{"compound": "low-density amorphous InGaZnO₄ (5.53 g/cm³)", "system": "O atom (bonded to 2 In and 1 Zn; 3.80 Å from the defect) at an O vacancy holding two H (charge +2; as one H on metal and a hydroxyl; the missing O was bonded to 2 In and 2 Zn; nearest metals In at 1.9 Å, In at 2.1 Å, Zn at 2.4 Å, Zn at 3.1 Å and Ga at 3.6 Å)", "method": "r2SCAN", "remark": "such values missed their lab check; a learned potential made the glass; the sign means little, as η is near 1", "quadrupole coupling C_Q of ¹⁷O [MHz]": 3.43, "field-gradient asymmetry η": 0.98}